Computed values

ScInN2 [R-3m], neutral N vacancy (next to 6 Sc), 32-atom cell, from the pure elements / r2SCAN / defect formation enthalpy ΔH$_{f}$ 4.7 eV
Ta3Ge4Si2 [C222] / rev-vdW-DF2 / cell volume per atom 16 Å^3/atom
FeI2, sheet, under +0.5% of biaxial strain in its plane / HSE06 (remark: not the ground state; doubtful: this k-mesh is coarse for a metal) / workfunction 5.2 eV
(100) tetragonal BiSbSr$_{4}$ surface [No. 107], slab thickness = 10.0 Å / vdW-DF-cx / workfunction 1.3 eV
(100) orthorhombic NiPtSi$_{2}$ surface [No. 31], slab thickness = 3.5 Å / RPBE / electronic density of states near the Fermi level (within about 0.2 eV) 0.636 states/eV per atom
rhombohedral Cd$_{3}$Se$_{3}$TeZn [No. 160] / PBEsol / heat of formation -0.4 eV per atom
(100) orthorhombic GeO$_{4}$Si surface [No. 65], slab thickness = 6.1 Å / PBE+D3(BJ) / ionization potential (IP) 8.1 eV
trigonal Te$_{2}$Zr [No. 164], sheet, 2 monolayers / PBE+D3(BJ) / electronic density of states near the Fermi level (within about 0.2 eV) 0.322 states/eV per atom